{"formula": "WPt3", "sg": "I4/mmm", "case": "-2.25% biaxial strain in the (001) plane, other dimensions held", "xc": "PBE", "remark": "without LO-TO splitting", "highest phonon wavenumber at q = 0 (without LO–TO splitting) [cm⁻¹]": 201}
{"formula": "Li3O8Os3Pd", "sg": "R-3m", "xc": "LDA", "electronic density of states near the Fermi level (within about 0.4 eV) [states/eV per atom]": 0.600, "spin polarisation in the vicinity of the Fermi level [%]": -13.12, "maximum local spin moment [Bohr magnetons]": 0.902}
{"formula": "GaAl2N3", "sg": "P3m1", "case": "+2% biaxial strain in the (11-20) plane", "xc": "PET-OMat-S (machine-learned potential)", "total energy per atom referenced to zero strain [meV per atom]": 11.14, "direction-averaged in-plane stress σ_ip (positive for tension) [GPa]": 7.939}
{"formula": "bcc Cs", "case": "-0.8% uniaxial strain along [001]", "xc": "optB88-vdW", "electronic density of states near the Fermi level (within about 0.2 eV) [states/eV per atom]": 1.308, "average band velocity magnitude at E_F [10⁵ m/s]": 5.440}